Calculated properties

PtCu [#187] / PBE / volume 14.0 Å³ per atom